Simulation summary

formula & symmetry & case & theory & electron affinity [eV] \\
\hline
(11$\bar{2}$0)-oriented Mg$_2$PBr surface & R3m & 16.9 Å film & HSE06@PBE & 3.96 \\